Computed values

HSE06 gives MnP-type MoAs (Pnma) a calculated band gap of 0.00 eV.
HSE06+D3 gives monoclinic ScInNH2S2Cl (P21/m) a calculated band gap of 2.55 eV.
DD-r2SCANH with spin-orbit coupling gives monoclinic ordered Li4Ba1.5Ca1.5Si2N6 (C2/m) a calculated band gap of 3.63 eV.
Measurements on TaKO3 (Pm-3m) find a band gap of 3.5 eV (perovskite). DD-RSH-CAM with spin-orbit coupling gives cubic TaKO3 (Pm-3m) a calculated band gap of 4.43 eV.
HSEsol predicts that triclinic Ti3GaTl9O12 (P1) has a calculated band gap of 2.22 eV.
HSE06 gives rhombohedral BeCO3 (R-3) a calculated band gap of 7.66 eV.
r2SCANh gives Cu4Mg8Al3SiSe16 (Cmm2) a calculated band gap of 1.34 eV.
r2SCANh gives triclinic Zn8Ge6IrTaO24 (P-1) a calculated band gap of 1.92 eV.